Relaxed structures from a DFT study of the B20 CoSi(001) / 7 atomic planes of N-terminated rock-salt TaN(111) / B20 CoSi(001) junction

They can include metastable forms and reference structures, such as a clean host or a free molecule. Learned potentials proposed many of the starting structures, and made any amorphous part.

The stack (Co100N48Si100Ta36), relaxed in r2SCAN under constraints:
284
Lattice="6.2043 0 0 -3.1022 15.7141 0 0 0 44" pbc="T T F"
Co 0.514 0.257 5.185
Si -0.456 2.484 5.234
Co 3.616 3.4 5.185
Si 2.646 5.627 5.234
Co 0.514 6.543 5.185
Si -0.456 8.77 5.234
Co 3.616 9.686 5.185
Si 2.646 11.913 5.234
Co 0.514 12.829 5.185
Si -0.456 15.055 5.234
Co 4.269 0.913 6.096
Si 2.068 1.9 6.052
Co 1.167 4.056 6.096
Si 5.17 5.043 6.052
Co 4.269 7.199 6.096
Si 2.068 8.185 6.052
Co 1.167 10.341 6.096
Si -1.035 11.328 6.052
Co -1.935 13.484 6.096
Si 2.068 14.471 6.052
Co 2.071 0.002 7.364
Si -0.061 0.918 7.413
Co 5.173 3.145 7.364
Si 3.041 4.061 7.413
Co 2.071 6.288 7.364
Si -0.061 7.204 7.413
Co -1.031 9.431 7.364
Si 3.041 10.347 7.413
Co 2.071 12.573 7.364
Si -0.061 13.489 7.413
Si 3.62 1.503 8.231
Si 0.518 4.645 8.231
Si 3.62 7.788 8.231
Si 0.518 10.931 8.231
Si -2.585 14.074 8.231
Co 1.418 2.489 8.275
Co 4.52 5.632 8.275
Co 1.418 8.775 8.275
Co -1.684 11.918 8.275
Co 1.418 15.061 8.275
Co 0.52 6.546 9.545
Co 3.615 9.694 9.547
Co 0.511 0.259 9.563
Si -0.455 2.475 9.601
Co 3.618 3.398 9.554
Si 2.648 5.621 9.589
Si -0.458 8.775 9.585
Si 2.64 11.931 9.599
Co 0.51 12.841 9.558
Si -0.46 15.065 9.608
Si 2.069 1.891 10.421
Co 1.174 4.051 10.445
Si 5.181 5.03 10.399
Co 4.273 7.199 10.433
Si 2.071 8.183 10.39
Co 1.156 10.357 10.436
Si -1.038 11.337 10.396
Si 2.064 14.477 10.423
Co 4.265 0.915 10.458
Co -1.954 13.502 10.456
Co 5.195 3.145 11.724
Co 2.094 6.286 11.72
Si -0.05 7.196 11.748
Co -1.038 9.431 11.712
Co 2.066 0.006 11.758
Si -0.072 0.922 11.826
Si 3.05 4.044 11.776
Si 3.021 10.355 11.758
Co 2.049 12.582 11.752
Si -0.085 13.517 11.797
Si 3.624 1.489 12.612
Co 1.411 2.488 12.639
Si 0.552 4.636 12.587
Co 4.552 5.644 12.594
Si 3.631 7.794 12.553
Co 1.423 8.801 12.573
Si 0.507 10.949 12.574
Co -1.713 11.933 12.553
Si -2.59 14.093 12.631
Co 1.411 15.05 12.629
Co 3.632 3.375 13.879
Co 0.566 6.553 13.881
Si -0.434 8.744 13.895
Co 3.545 9.64 13.916
Co 0.539 0.257 13.974
Si 2.706 5.589 13.964
Si 2.59 11.906 14.002
Co 0.488 12.807 13.973
Si -0.406 2.483 14.134
Si -0.44 15.064 14.153
Si 5.203 4.872 14.637
Si -1.176 11.231 14.552
Co 4.288 0.878 14.749
Co 4.326 7.207 14.742
Si 2.03 8.14 14.676
Si 2.087 14.434 14.748
Si 2.117 1.883 14.775
Co 1.193 4.123 14.766
Co -1.981 13.425 14.796
Co 1.031 10.293 14.872
Ta -1.212 9.356 16.383
Ta 0.067 6.321 16.513
Ta 0.149 12.184 16.5
Ta 2.972 6.166 16.564
Ta 3.227 11.744 16.578
N 4.619 7.371 16.75
Ta 0.11 1.396 16.767
N 0.523 10.191 16.961
N -1.535 12.992 17.114
N 1.605 7.416 17.2
N 3.419 9.966 17.423
N 1.762 12.781 17.412
N 0.219 15.294 17.62
N -2.952 15.413 17.62
N 1.69 2.188 17.695
N 4.796 2.205 17.686
N 3.223 4.73 17.797
N 0.111 4.807 17.751
Ta 3.225 1.252 18.547
Ta 1.809 9.255 18.486
Ta -1.441 14.43 18.639
Ta 1.788 14.398 18.643
Ta 1.585 3.898 18.793
Ta 4.796 3.982 18.759
N 3.179 8.24 19.748
N 0.209 8.268 19.763
N 1.635 10.769 19.779
N 3.283 13.416 19.776
N 1.824 0.364 19.946
N 0.179 13.614 19.92
N 4.707 0.353 20.034
N 3.27 3.047 20.049
N 0.099 3.109 20.104
N -1.432 10.859 20.057
N 1.698 5.432 20.181
N 4.8 5.45 20.209
Ta -1.433 7.405 20.698
Ta 1.672 7.245 20.815
Ta 1.816 12.468 20.981
Ta -1.382 12.632 20.998
Ta 3.259 10.046 21.051
Ta 0.096 10.065 21.115
Ta -2.841 15.254 21.08
Ta 1.663 2.04 21.185
Ta 4.942 1.973 21.356
Ta 0.369 15.042 21.466
Ta 0.139 4.737 21.646
Ta 3.276 4.736 21.601
N 0.236 11.728 22.028
N 0.157 6.668 22.142
N 3.262 6.657 22.135
N -1.384 8.949 22.167
N 1.711 9.029 22.214
N 3.204 1.133 22.337
N 1.713 3.789 22.326
N 3.348 11.78 22.324
N 1.877 14.187 22.342
N -1.38 14.311 22.333
N 4.798 3.792 22.41
N 0.149 1.2 22.521
Ta 0.201 8.233 23.549
Ta 3.213 8.278 23.545
Ta 1.604 0.309 23.595
Ta 2.983 13.135 23.834
N 1.713 7.372 24.621
N -1.395 7.507 24.578
N 0.074 9.942 24.64
N 1.778 2.066 24.704
N -2.941 14.988 24.69
N 3.188 9.906 24.771
N 0.005 14.986 24.788
N 0.29 4.827 24.852
N 3.247 4.848 24.935
N 1.529 12.546 24.926
N 4.772 2.027 25.108
Ta 4.736 0.089 25.383
N -1.767 12.425 25.385
Ta 0.242 2.994 25.454
Ta 4.859 5.828 25.455
Ta 3.173 3.02 25.618
Ta 1.558 10.64 25.641
Ta -1.439 10.474 25.817
Ta 1.786 5.931 25.938
Ta -0.054 13.343 25.9
Co -2.087 12.424 27.511
Co 1.053 2.949 27.66
Si -0.03 5.198 27.745
Co 3.991 6.122 27.717
Si 3.083 8.253 27.67
Co 0.988 9.233 27.704
Si 3.164 14.554 27.711
Co 1.072 15.378 27.7
Si 3.18 1.834 27.835
Si 0.098 11.381 27.783
Si 5.675 1.375 28.335
Si 2.57 10.826 28.335
Si 2.526 4.536 28.424
Si -0.626 7.697 28.382
Co -1.508 9.822 28.446
Co 4.731 3.542 28.478
Co 1.617 12.979 28.526
Si -0.615 13.987 28.461
Co 1.6 0.403 28.625
Co 1.589 6.723 28.566
Co 2.499 2.664 29.844
Co -0.643 5.82 29.834
Co 2.513 8.966 29.83
Co -0.608 12.074 29.824
Si 3.482 12.987 29.825
Si 3.488 0.391 29.903
Si 0.357 3.579 29.858
Si 3.433 6.762 29.903
Si 0.364 9.849 29.86
Co 2.513 15.226 29.855
Si 0.932 1.024 30.696
Co 4.94 2.007 30.722
Si 4.048 4.167 30.655
Co 1.818 5.153 30.726
Si 0.92 7.325 30.677
Co -1.264 8.31 30.733
Si 4.054 10.452 30.652
Co 1.857 11.423 30.7
Si 0.952 13.583 30.658
Co -1.262 14.554 30.733
Co 0.932 2.923 32.004
Si -0.037 5.143 32.048
Co 4.035 6.059 32.002
Si 3.068 8.293 32.049
Co 0.936 9.212 32.007
Si -0.02 11.427 32.037
Co -2.157 12.342 31.993
Co 0.943 15.476 32.019
Si 3.074 1.995 32.05
Si 3.076 14.56 32.051
Si 2.497 10.848 32.849
Co 1.591 0.427 32.904
Si 5.591 1.42 32.86
Co 4.69 3.573 32.901
Si 2.489 4.562 32.856
Co 1.587 6.721 32.9
Si -0.613 7.708 32.862
Co -1.51 9.865 32.9
Co 1.591 12.994 32.895
Si -0.608 13.983 32.863
Si 3.469 0.435 34.224
Co 2.499 2.662 34.175
Si 0.367 3.578 34.224
Co -0.603 5.805 34.175
Si 3.469 6.721 34.224
Co 2.499 8.948 34.175
Si 0.367 9.864 34.224
Co -0.603 12.09 34.175
Si 3.469 13.006 34.224
Co 2.499 15.233 34.175
Si 0.946 1.02 35.042
Si 4.048 4.162 35.042
Si 0.946 7.305 35.042
Si 4.048 10.448 35.042
Si 0.946 13.591 35.042
Co 4.948 2.006 35.086
Co 1.846 5.149 35.086
Co -1.257 8.292 35.086
Co 1.846 11.435 35.086
Co -1.256 14.578 35.086
Si 3.074 2.001 36.403
Co 0.942 2.917 36.354
Si -0.028 5.144 36.403
Co 4.044 6.06 36.354
Si 3.074 8.287 36.403
Co 0.942 9.203 36.354
Si -0.028 11.43 36.403
Co -2.161 12.346 36.354
Si 3.074 14.572 36.403
Co 0.942 15.488 36.354
Si 5.598 1.417 37.221
Si 2.495 4.56 37.221
Si -0.607 7.702 37.221
Si 2.495 10.845 37.221
Si -0.607 13.988 37.221
Co 1.595 0.43 37.265
Co 4.697 3.573 37.265
Co 1.595 6.716 37.265
Co -1.508 9.858 37.265
Co 1.595 13.001 37.265

The stack (Co100N48Si100Ta36), relaxed in r2SCAN under constraints:
284
Lattice="6.2043 0 0 -3.1022 15.7141 0 0 0 44" pbc="T T F"
Co 0.514 0.257 5.185
Si -0.456 2.484 5.234
Co 3.616 3.4 5.185
Si 2.646 5.627 5.234
Co 0.514 6.543 5.185
Si -0.456 8.77 5.234
Co 3.616 9.686 5.185
Si 2.646 11.913 5.234
Co 0.514 12.829 5.185
Si -0.456 15.055 5.234
Co 4.269 0.913 6.096
Si 2.068 1.9 6.052
Co 1.167 4.056 6.096
Si 5.17 5.043 6.052
Co 4.269 7.199 6.096
Si 2.068 8.185 6.052
Co 1.167 10.341 6.096
Si -1.035 11.328 6.052
Co -1.935 13.484 6.096
Si 2.068 14.471 6.052
Co 2.071 0.002 7.364
Si -0.061 0.918 7.413
Co 5.173 3.145 7.364
Si 3.041 4.061 7.413
Co 2.071 6.288 7.364
Si -0.061 7.204 7.413
Co -1.031 9.431 7.364
Si 3.041 10.347 7.413
Co 2.071 12.573 7.364
Si -0.061 13.489 7.413
Si 3.62 1.503 8.231
Si 0.518 4.645 8.231
Si 3.62 7.788 8.231
Si 0.518 10.931 8.231
Si -2.585 14.074 8.231
Co 1.418 2.489 8.275
Co 4.52 5.632 8.275
Co 1.418 8.775 8.275
Co -1.684 11.918 8.275
Co 1.418 15.061 8.275
Co 3.616 3.401 9.542
Co 0.505 6.551 9.539
Co 0.515 0.259 9.554
Si -0.457 2.477 9.588
Si 2.64 5.626 9.583
Si -0.467 8.779 9.592
Co 3.609 9.696 9.551
Si 2.645 11.924 9.611
Co 0.515 12.84 9.559
Si -0.453 15.052 9.604
Si 2.078 1.898 10.41
Co 1.17 4.053 10.432
Si 5.17 5.046 10.4
Co 4.25 7.203 10.441
Si 2.062 8.198 10.407
Co 1.16 10.348 10.446
Si -1.034 11.339 10.412
Si 2.073 14.483 10.438
Co 4.276 0.906 10.459
Co -1.938 13.495 10.464
Co 2.12 0.019 11.729
Co 5.194 3.151 11.702
Co 2.077 6.302 11.694
Si -0.076 7.217 11.733
Co -1.03 9.439 11.722
Si -0.045 0.924 11.771
Si 3.043 4.057 11.756
Si 3.024 10.339 11.791
Co 2.085 12.605 11.752
Si -0.047 13.525 11.81
Si 3.647 1.492 12.633
Co 1.446 2.49 12.628
Si 0.53 4.613 12.576
Co 4.505 5.623 12.6
Si 3.604 7.767 12.617
Co 1.409 8.751 12.624
Si 0.556 10.905 12.602
Co -1.706 11.914 12.588
Si -2.557 14.044 12.671
Co 1.447 15.076 12.734
Co 0.62 0.279 13.814
Co 3.628 3.424 13.84
Co 0.499 6.501 13.758
Co 3.567 9.649 13.897
Co 0.545 12.794 13.868
Si -0.447 2.512 13.974
Si 2.632 5.609 13.989
Si -0.506 8.659 13.98
Si 2.611 11.881 14.083
Si -0.402 15.014 14.153
Si -0.994 11.165 14.562
Co 4.316 0.997 14.835
Si 2.089 1.82 14.84
Co 1.157 4.022 14.774
Si -0.946 4.95 14.778
Co 4.287 7.045 14.78
Co 1.006 10.119 14.827
Co -1.843 13.261 14.848
Si 1.994 7.898 14.9
Si 2.435 14.665 15.044
N -0.03 4.596 16.406
N 1.579 1.888 16.618
N 4.722 1.875 16.61
N 1.592 7.289 16.637
N 4.672 7.14 16.678
N 0.054 9.906 16.719
N 3.141 4.46 16.799
N -1.581 12.454 16.756
N 2.926 14.978 16.807
N 3.077 9.875 16.856
N 0.016 15.004 16.922
N 1.525 12.452 16.972
Ta -1.521 8.924 17.488
Ta 3.218 1.131 17.584
Ta 3.1 6.175 17.574
Ta 3.098 11.597 17.747
Ta -1.598 14.269 17.696
Ta 0.06 1.187 17.837
Ta 1.439 3.681 17.817
Ta 4.828 3.655 17.764
Ta 0.07 6.278 17.807
Ta 1.524 8.904 17.923
Ta 0.015 11.626 17.892
Ta 1.519 14.213 18.133
N -0.17 8.127 18.943
N 3.184 8.126 19.014
N 3.088 2.775 19.061
N 1.727 5.431 19.083
N 4.556 5.459 19.069
N -1.589 10.682 19.12
N 1.53 0.139 19.168
N 4.566 0.403 19.156
N -0.115 2.823 19.225
N 1.582 10.688 19.19
N 3.169 13.241 19.195
N -0.152 13.297 19.163
Ta 1.499 7.255 20.2
Ta 1.5 2.025 20.289
Ta 4.668 7.299 20.313
Ta 0.042 4.697 20.392
Ta -0.051 9.725 20.429
Ta 2.929 15.025 20.432
Ta 3.177 9.747 20.51
Ta 0.175 14.921 20.53
Ta 3.139 4.694 20.64
Ta 1.431 12.379 20.55
Ta -1.547 12.514 20.597
Ta 4.619 1.825 20.697
N 1.584 3.743 21.336
N 4.661 3.742 21.374
N -0.065 11.51 21.448
N -0.007 6.348 21.509
N 3.091 6.466 21.495
N 0.072 1.064 21.584
N 2.996 1.063 21.594
N 1.597 8.943 21.635
N 3.095 11.648 21.62
N -1.622 14.185 21.688
N -1.617 8.982 21.752
N 1.636 14.044 21.808
Ta -0.028 8.07 22.686
Ta 1.559 0.143 22.899
Ta 3.05 8.017 23.01
Ta 2.816 13.1 23.164
N 1.542 1.956 23.943
N 4.65 7.325 23.944
N 1.524 7.229 24.006
N 3.129 14.951 24.013
N -0.053 9.738 24.097
N -0.18 14.883 24.071
N 0.127 4.664 24.235
N 3.026 9.715 24.207
N 3.078 4.677 24.301
N 1.381 12.461 24.29
N 4.588 1.878 24.354
N -1.918 12.302 24.744
Ta 1.467 15.679 24.713
Ta 0.05 2.843 24.804
Ta 4.696 5.654 24.81
Ta 2.97 2.84 24.891
Ta 1.415 10.548 24.984
Ta -1.587 10.344 25.165
Ta 1.625 5.784 25.267
Ta -0.214 13.22 25.258
Co -2.234 12.311 26.876
Co 0.913 2.806 26.999
Si 2.943 8.122 27.041
Co 0.922 15.253 27.023
Si 3.033 1.714 27.144
Si -0.174 5.07 27.097
Co 3.849 5.996 27.078
Co 0.839 9.106 27.069
Si -0.05 11.266 27.136
Si 3.018 14.432 27.058
Si 5.527 1.247 27.669
Si -0.772 7.572 27.733
Si 2.422 10.703 27.684
Co 4.589 3.412 27.816
Si 2.38 4.407 27.77
Co -1.656 9.7 27.795
Si -0.759 13.866 27.814
Co 1.442 6.595 27.912
Co 1.47 12.857 27.879
Co 1.459 0.282 27.965
Si 3.346 0.276 29.239
Co 2.363 2.537 29.178
Si 0.216 3.45 29.197
Co -0.786 5.693 29.184
Co 2.373 8.845 29.188
Si 0.221 9.729 29.21
Co -0.753 11.953 29.176
Si 3.336 12.867 29.172
Co 2.365 15.109 29.193
Si 3.287 6.638 29.254
Si 0.79 0.903 30.035
Si 3.905 4.042 29.997
Si 0.777 7.202 30.023
Si 3.91 10.333 30
Co 1.711 11.303 30.05
Si 0.807 13.465 30.006
Co 4.798 1.885 30.064
Co 1.673 5.028 30.069
Co -1.405 8.188 30.081
Co -1.407 14.436 30.078
Co 0.791 2.8 31.346
Co 3.89 5.935 31.348
Co -2.302 12.223 31.34
Si 2.931 1.874 31.393
Si -0.18 5.019 31.394
Si 2.926 8.17 31.397
Co 0.792 9.089 31.355
Si -0.165 11.306 31.385
Si 2.931 14.441 31.394
Co 0.799 15.357 31.361
Co 1.447 0.307 32.248
Si 5.448 1.299 32.204
Co 4.546 3.45 32.246
Si 2.345 4.439 32.201
Co 1.443 6.597 32.246
Si -0.756 7.585 32.208
Co -1.653 9.743 32.246
Si 2.353 10.727 32.196
Co 1.448 12.874 32.241
Si -0.752 13.864 32.208
Co 2.355 2.541 33.52
Co -0.747 5.684 33.52
Co 2.355 8.827 33.52
Co -0.747 11.969 33.52
Co 2.355 15.112 33.52
Si 3.325 0.314 33.569
Si 0.223 3.457 33.569
Si 3.325 6.6 33.569
Si 0.223 9.743 33.569
Si 3.325 12.885 33.569
Si 0.802 0.899 34.387
Co 4.804 1.885 34.431
Si 3.904 4.041 34.387
Co 1.702 5.028 34.431
Si 0.802 7.184 34.387
Co -1.401 8.171 34.431
Si 3.904 10.327 34.387
Co 1.702 11.314 34.431
Si 0.802 13.47 34.387
Co -1.4 14.457 34.431
Si 2.93 1.88 35.748
Co 0.798 2.796 35.699
Si -0.172 5.023 35.748
Co 3.9 5.939 35.699
Si 2.93 8.166 35.748
Co 0.798 9.082 35.699
Si -0.172 11.309 35.748
Co -2.305 12.225 35.699
Si 2.93 14.451 35.748
Co 0.798 15.367 35.699
Co 1.451 0.309 36.61
Si 5.454 1.296 36.566
Co 4.553 3.452 36.61
Si 2.351 4.439 36.566
Co 1.451 6.595 36.61
Si -0.751 7.581 36.566
Co -1.652 9.737 36.61
Si 2.351 10.724 36.566
Co 1.451 12.88 36.61
Si -0.751 13.867 36.566

The stack (Co100N48Si100Ta36), relaxed in r2SCAN under constraints:
284
Lattice="6.2043 0 0 -3.1022 15.7141 0 0 0 44" pbc="T T F"
Co 0.514 0.257 5.185
Si -0.456 2.484 5.234
Co 3.616 3.4 5.185
Si 2.646 5.627 5.234
Co 0.514 6.543 5.185
Si -0.456 8.77 5.234
Co 3.616 9.686 5.185
Si 2.646 11.913 5.234
Co 0.514 12.829 5.185
Si -0.456 15.055 5.234
Co 4.269 0.913 6.096
Si 2.068 1.9 6.052
Co 1.167 4.056 6.096
Si 5.17 5.043 6.052
Co 4.269 7.199 6.096
Si 2.068 8.185 6.052
Co 1.167 10.341 6.096
Si -1.035 11.328 6.052
Co -1.935 13.484 6.096
Si 2.068 14.471 6.052
Co 2.071 0.002 7.364
Si -0.061 0.918 7.413
Co 5.173 3.145 7.364
Si 3.041 4.061 7.413
Co 2.071 6.288 7.364
Si -0.061 7.204 7.413
Co -1.031 9.431 7.364
Si 3.041 10.347 7.413
Co 2.071 12.573 7.364
Si -0.061 13.489 7.413
Si 3.62 1.503 8.231
Si 0.518 4.645 8.231
Si 3.62 7.788 8.231
Si 0.518 10.931 8.231
Si -2.585 14.074 8.231
Co 1.418 2.489 8.275
Co 4.52 5.632 8.275
Co 1.418 8.775 8.275
Co -1.684 11.918 8.275
Co 1.418 15.061 8.275
Co 0.509 0.258 9.554
Si -0.455 2.484 9.595
Co 3.619 3.405 9.554
Si 2.649 5.628 9.595
Co 0.521 6.551 9.552
Si -0.457 8.775 9.594
Co 3.615 9.691 9.553
Si 2.639 11.923 9.6
Co 0.508 12.833 9.556
Si -0.463 15.055 9.597
Co 4.267 0.915 10.439
Si 2.07 1.895 10.409
Co 1.174 4.062 10.448
Si 5.182 5.042 10.405
Co 4.274 7.202 10.446
Si 2.071 8.184 10.4
Co 1.153 10.354 10.447
Si -1.04 11.33 10.402
Si 2.064 14.471 10.415
Co -1.954 13.49 10.451
Co 2.072 0.002 11.722
Co 5.197 3.159 11.718
Co 2.096 6.287 11.738
Co -1.037 9.428 11.731
Si -0.074 0.921 11.792
Si 3.053 4.058 11.775
Si -0.048 7.197 11.772
Si 3.02 10.352 11.768
Co 2.041 12.577 11.751
Si -0.087 13.508 11.793
Si 3.631 1.492 12.576
Co 1.413 2.497 12.607
Si 0.552 4.653 12.601
Co 4.559 5.653 12.62
Si 3.634 7.792 12.577
Co 1.418 8.804 12.589
Si 0.5 10.947 12.594
Co -1.719 11.929 12.569
Si -2.599 14.076 12.618
Co 1.402 15.051 12.61
Co 0.53 0.235 13.894
Co 3.627 3.373 13.868
Co 0.576 6.564 13.92
Si -0.437 8.742 13.938
Co 3.545 9.637 13.927
Si 2.721 5.573 13.99
Si 2.582 11.918 14.016
Co 0.479 12.81 13.982
Si -0.425 2.504 14.054
Si -0.424 15.046 14.139
Si -1.191 11.242 14.584
Co 4.319 0.869 14.728
Si 2.066 1.809 14.681
Si 5.208 4.885 14.679
Si 2.027 8.161 14.68
Co 1.179 4.124 14.776
Co 4.328 7.191 14.802
Co -1.992 13.438 14.812
Si 2.078 14.466 14.773
Co 1.022 10.314 14.903
Ta -1.244 9.378 16.416
Ta 0.11 12.245 16.528
Ta 0.072 1.332 16.65
Ta 2.85 6.195 16.593
Ta 3.183 11.847 16.617
Ta -0.009 6.317 16.664
N 4.534 7.409 16.799
Ta 3.211 1.419 16.967
N 0.471 10.24 17.03
N -1.581 13.08 17.096
N 1.542 7.483 17.35
N 1.723 12.899 17.371
N 3.387 10.03 17.476
N 4.826 2.335 17.609
N -3.045 15.445 17.632
N 0.059 15.387 17.645
N 1.537 2.294 17.681
N 3.154 4.778 17.855
N -0.046 4.872 17.916
Ta 1.805 9.314 18.407
Ta 1.523 3.932 18.735
Ta -1.506 14.569 18.711
Ta 1.622 14.553 18.744
Ta 4.647 3.855 18.915
N 0.031 13.478 19.742
N 0.074 8.261 19.845
N 3.17 13.498 19.793
N 3.064 8.31 19.875
N 1.6 10.715 19.918
N 4.677 0.423 20.048
N 1.638 0.411 20.055
N -1.559 10.862 20.144
N 0.043 3.125 20.188
N 3.119 3.101 20.171
N 1.587 5.456 20.238
N 4.673 5.482 20.252
Ta 4.681 7.388 20.719
Ta 1.557 7.263 20.836
Ta -1.472 12.708 21.043
Ta 1.569 12.747 21.046
Ta 0.004 10.114 21.151
Ta 3.159 10.136 21.215
Ta 0.064 15.161 21.228
Ta 3.154 15.249 21.162
Ta 1.594 2.006 21.31
Ta 4.7 1.972 21.339
Ta 0.023 4.721 21.685
Ta 3.142 4.744 21.667
N 0.093 11.781 22.078
N 0.017 6.686 22.168
N 3.126 6.689 22.188
N -1.542 8.992 22.215
N 1.575 9.057 22.304
N 3.137 11.853 22.29
N 1.59 3.816 22.42
N -1.545 14.274 22.414
N 1.655 14.27 22.433
N 3.112 1.198 22.547
N 4.678 3.819 22.459
N 0.074 1.214 22.577
Ta 0.063 8.205 23.578
Ta 3.08 8.227 23.595
Ta 1.589 0.161 23.731
Ta 4.696 0.239 23.666
Ta 3.04 13.114 24.03
N 4.684 7.457 24.612
N 1.555 7.336 24.669
N -0.047 9.939 24.68
N 3.147 14.971 24.693
N 1.596 1.98 24.799
N 3.091 9.917 24.82
N 0.136 4.751 24.92
N 0.027 15.1 24.876
N 4.693 1.895 25.019
N 3.1 4.738 25.033
N 1.465 12.559 24.983
N -1.782 12.481 25.389
Ta 0.083 2.908 25.532
Ta 4.709 5.77 25.489
Ta 3.113 2.852 25.559
Ta 1.447 10.645 25.663
Ta -1.537 10.505 25.855
Ta -0.053 13.461 25.906
Ta 1.64 5.876 25.969
Co -2.237 12.535 27.495
Co 3.815 6.224 27.745
Si 2.911 8.357 27.688
Co 0.822 9.345 27.738
Si 2.938 14.708 27.684
Co 0.782 15.582 27.724
Co 0.863 3.048 27.75
Si -0.196 5.306 27.776
Si -0.046 11.491 27.796
Si 2.967 2.014 27.902
Si 5.452 1.518 28.358
Si -0.802 7.81 28.381
Si 2.412 10.957 28.352
Si -0.832 14.13 28.42
Co 4.544 3.69 28.529
Si 2.339 4.664 28.472
Co -1.673 9.938 28.463
Co 1.435 13.131 28.484
Co 1.379 0.537 28.627
Co 1.41 6.852 28.588
Co 2.34 9.097 29.848
Co -0.789 12.215 29.813
Si 3.295 13.125 29.803
Co 2.307 15.351 29.84
Si 3.282 0.519 29.9
Co 2.311 2.796 29.896
Si 0.168 3.711 29.894
Co -0.821 5.954 29.859
Si 3.255 6.892 29.92
Si 0.187 9.979 29.879
Si 0.763 13.716 30.649
Si 0.728 1.15 30.704
Co 4.743 2.13 30.732
Si 3.862 4.304 30.685
Co 1.634 5.29 30.749
Si 0.74 7.461 30.69
Co -1.446 8.444 30.749
Si 3.876 10.59 30.657
Co 1.676 11.566 30.692
Co -1.452 14.684 30.724
Co 0.738 3.05 32.024
Co 3.849 6.196 32.021
Co 0.752 9.35 32.02
Si -0.206 11.566 32.038
Co -2.345 12.481 31.989
Si 2.886 14.692 32.05
Co 0.753 15.607 32.021
Si 2.883 2.121 32.07
Si -0.223 5.277 32.066
Si 2.885 8.428 32.062
Co 1.397 0.553 32.911
Si 5.399 1.548 32.871
Co 4.502 3.703 32.914
Si 2.301 4.696 32.872
Co 1.401 6.857 32.913
Si -0.798 7.844 32.875
Co -1.695 10.005 32.907
Si 2.311 10.985 32.853
Co 1.404 13.128 32.897
Si -0.797 14.114 32.863
Si 3.281 0.569 34.234
Co 2.311 2.796 34.185
Si 0.179 3.712 34.234
Co -0.791 5.939 34.185
Si 3.281 6.855 34.234
Co 2.311 9.082 34.185
Si 0.179 9.998 34.234
Co -0.791 12.224 34.185
Si 3.281 13.14 34.234
Co 2.311 15.367 34.185
Si 0.758 1.154 35.052
Co 4.76 2.14 35.096
Si 3.86 4.296 35.052
Co 1.658 5.283 35.096
Si 0.758 7.439 35.052
Co -1.445 8.426 35.096
Si 3.86 10.582 35.052
Co 1.658 11.569 35.096
Si 0.758 13.725 35.052
Co -1.444 14.712 35.096
Si 2.886 2.135 36.413
Co 0.754 3.051 36.364
Si -0.216 5.278 36.413
Co 3.856 6.194 36.364
Si 2.886 8.421 36.413
Co 0.754 9.337 36.364
Si -0.216 11.564 36.413
Co -2.349 12.48 36.364
Si 2.886 14.706 36.413
Co 0.754 15.622 36.364
Si 5.41 1.551 37.231
Si 2.307 4.694 37.231
Si -0.795 7.836 37.231
Si 2.307 10.979 37.231
Si -0.795 14.122 37.231
Co 1.407 0.564 37.275
Co 4.509 3.707 37.275
Co 1.407 6.85 37.275
Co -1.696 9.992 37.275
Co 1.407 13.135 37.275
